Simulation summary

## zinc-blende AlAs (space group F-43m), Al on As's site, net spin 1 μB at charge -1 and 0 μB at charge -2
DD-r2SCAN results
remark: the carrier changes its orbital on the way; from an extrapolated curve; such barriers missed their lab check, and real ones can be far lower
classical hole trapping barrier from configuration-coordinate potential energy curves, defect charge -2 before capture: 1.71 eV

## rutile TiO2 (space group P42/mnm, tetragonal), gallium at the titanium position, μ_tot(q = +1) = 2 μB, μ_tot(q = 0) = 1 μB
HISS results
remark: depends on the cell's size; the host also self-traps holes; from an extrapolated curve; such barriers missed their lab check, and real ones can be far lower
classical hole trapping barrier from configuration-coordinate potential energy curves, defect charge 0 before capture: 0.09 eV
Marcus barrier for hole capture in charge state 0: 0.09 eV

## AlN, pair made of the aluminum vacancy and carbon at the nitrogen position, spin-polarized, total moment 0 μB at charge state 0 and 1 μB at charge state -1, not the lowest-energy structure but a metastable one at charge state 0
r2SCAN meta-GGA results
remark: one charge is never the lowest (negative U); the same atoms are lower as another defect; a lower electronic state was found; such barriers missed their lab check, and real ones can be far lower
classical hole trapping barrier from configuration-coordinate potential energy curves, defect charge -1 before capture: 0.02 eV
Marcus barrier for hole capture in charge state -1: 0.02 eV

## cassiterite (SnO2), mercury at the tin position, μ_tot(q = -1) = 1 μB, μ_tot(q = -2) = 0 μB
HISS results
remark: from an extrapolated curve; such barriers missed their lab check, and real ones can be far lower
classical hole trapping barrier from configuration-coordinate potential energy curves, defect charge -2 before capture: 1.11 eV

## Si, pair made of fluorine in an interstitial position and platinum on a lattice site, spin-polarized, total moment 1 μB at charge state 0 and 0 μB at charge state -1, not the lowest-energy structure but a metastable one at charge state -1
HISS results
remark: from an extrapolated curve; such barriers missed their lab check, and real ones can be far lower
classical hole trapping barrier from configuration-coordinate potential energy curves, defect charge -1 before capture: 1.50 eV

## alpha-quartz SiO2 (space group P3221), C on Si's site next to interstitial H, net spin 1 μB at charge 0 and 0 μB at charge -1, in a metastable form at charge -1
DD-r2SCAN results
remark: it has rearranged away from the named sites; one charge is never the lowest (negative U); such barriers missed their lab check, and real ones can be far lower
electron capture barrier E_b (classical, CCD, initial charge state q = 0): 0.02 eV
Marcus activation energy for electron capture by the defect in charge state 0: 0.01 eV

## β-Ga2O3 (space group C2/m, monoclinic), rhodium at the gallium position, 6-fold O-coordinated Ga site, mean distance 2.00 Å, total magnetic moment 1 μB for q = +1 and 0 μB for q = 0
r2SCAN meta-GGA results
remark: the host also self-traps holes; from an extrapolated curve; such barriers missed their lab check, and real ones can be far lower
classical hole trapping barrier from configuration-coordinate potential energy curves, defect charge 0 before capture: 0.04 eV

## corundum (Al2O3), silver in an interstitial position, μ_tot(q = +1) = 0 μB, μ_tot(q = 0) = 1 μB
r2SCAN meta-GGA results
remark: the same atoms are lower as another defect; one charge is never the lowest (negative U); from an extrapolated curve; such barriers missed their lab check, and real ones can be far lower
electron capture barrier E_b (classical, CCD, initial charge state q = +1): 0.07 eV
Marcus activation energy for electron capture by the defect in charge state +1: 0.05 eV

## zircon-type HfSiO4, nitrogen at the oxygen position, μ_tot(q = +4) = 1 μB, μ_tot(q = +3) = 2 μB
HSE06 hybrid DFT results
remark: it has rearranged away from the named sites; the same atoms are lower as another defect; one charge is never the lowest (negative U); the spin is unsure; one vibration describes it poorly; such barriers missed their lab check, and real ones can be far lower
classical hole trapping barrier from configuration-coordinate potential energy curves, defect charge +3 before capture: 0.83 eV

## GaN, pair made of fluorine at the nitrogen position and arsenic at the nitrogen position, μ_tot(q = +1) = 1 μB, μ_tot(q = 0) = 0 μB
r2SCAN meta-GGA results
remark: one charge is never the lowest (negative U); such barriers missed their lab check, and real ones can be far lower
electron capture barrier E_b (classical, CCD, initial charge state q = +1): 0.00 eV
Marcus activation energy for electron capture by the defect in charge state +1: 0.00 eV
Marcus barrier for hole capture in charge state 0: 0.07 eV

## sphalerite (ZnS), phosphorus at the sulfur position, μ_tot(q = +1) = 0 μB, μ_tot(q = 0) = 1 μB
HSE06 hybrid DFT results
remark: one vibration describes it poorly; from an extrapolated curve; such barriers missed their lab check, and real ones can be far lower
classical hole trapping barrier from configuration-coordinate potential energy curves, defect charge 0 before capture: 0.18 eV

## m-ZrO2, strontium at the zirconium position, spin-polarized, total moment 0 μB at charge state 0 and 1 μB at charge state -1, not the lowest-energy structure but a metastable one at charge state 0
HISS results
remark: one charge is never the lowest (negative U); the carrier changes its orbital on the way; the host also self-traps holes; such barriers missed their lab check, and real ones can be far lower
classical hole trapping barrier from configuration-coordinate potential energy curves, defect charge -1 before capture: 0.20 eV

## m-HfO2, pair made of lutetium at the hafnium position and indium at the hafnium position, spin-polarized, total moment 1 μB at charge state -1 and 0 μB at charge state -2, not the lowest-energy structure but a metastable one at charge state -2
r2SCAN meta-GGA results
remark: one charge is never the lowest (negative U); the pair isn't bound at some charges; the host also self-traps holes; from an extrapolated curve; such barriers missed their lab check, and real ones can be far lower
classical hole trapping barrier from configuration-coordinate potential energy curves, defect charge -2 before capture: 0.01 eV
Marcus barrier for hole capture in charge state -2: 0.02 eV

## cubic BN, copper at the boron position, μ_tot(q = +1) = 3 μB, μ_tot(q = 0) = 2 μB
HSE06 hybrid DFT results
remark: such barriers missed their lab check, and real ones can be far lower
classical hole trapping barrier from configuration-coordinate potential energy curves, defect charge 0 before capture: 0.07 eV
Marcus barrier for hole capture in charge state 0: 0.07 eV

## α-quartz GeO2 (space group P3121, trigonal), oxygen vacancy, μ_tot(q = +2) = 0 μB, μ_tot(q = +1) = 1 μB
DD-r2SCAN results
remark: one charge is never the lowest (negative U); one vibration describes it poorly; an unsure charge correction; such barriers missed their lab check, and real ones can be far lower
classical hole trapping barrier from configuration-coordinate potential energy curves, defect charge +1 before capture: 1.16 eV

## tetragonal SrTiO3, cobalt at the titanium position, μ_tot(q = -1) = 4 μB, μ_tot(q = -2) = 3 μB
HSE06 hybrid DFT results
remark: a real capture probably passes through an excited state; depends on the cell's size; may include a distortion of the host itself; such barriers missed their lab check, and real ones can be far lower
electron capture barrier E_b (classical, CCD, initial charge state q = -1): 0.09 eV
Marcus activation energy for electron capture by the defect in charge state -1: 0.11 eV
Marcus barrier for hole capture in charge state -2: 0.16 eV